| Formula | Symmetry | Case | Functional | Remark | Result | measured |
|---|---|---|---|---|---|---|
| Au11C30PdZr33 | P-3, #147 | - | r2SCAN meta-GGA | - | crystal density 8.79 g/cm3; decomposition energy (negative if stable) 46 meV per atom; crystal binding energy relative to isolated atoms 6.96 eV/atom; DOS(EF) 0.38 per eV per atom | - |
| Mo3O14P4 | P-1, #2 | - | r2SCAN+U | - | average volume per atom 12.6 Å³/atom | - |
| Ir2Mo | Pnma, #62 | hydrogen in an interstitial position (H_{i}) | r2SCAN meta-GGA | - | E_bind (single H interstitial) -0.65 eV; relaxation volume Ω_rel of an interstitial hydrogen atom 2.1 Å3; change in total cell magnetisation on addition of one hydrogen atom 0.00 μB | - |
| Cr6CsTe8 | P-3, #147 | - | DFT (PBEsol) | the magnetic order is undecided | maximum local magnetic moment 2.94 μB; magnetic polarization J 0.00 T; magnitude of the spin polarisation of the Fermi-level density of states 0.00 %; ferromagnetic stabilization energy relative to the lowest competing magnetic order -53 meV per magnetic atom | - |
| BiS3Si | R-3, #148 | - | r2SCAN+rVV10 | - | average volume per atom 24.3 Å³/atom | - |
| Nb2S(10-11) | P6_3/mmc, #194 | - | r2SCAN+D4 | perhaps lowered by a distortion | γ_surf 1.69 J m-2 | - |
| alpha-B2O3 | P3121 | (10-11) surface | r2SCAN meta-GGA | - | γ_surf 0.38 J m-2 | B2O3 (phase not stated): mean surface energy 0.096 J/m² (solid) |
| LaNiO2(O2) | P-1 | - | r2SCAN+U | - | heat of formation -1.90 eV/atom | - |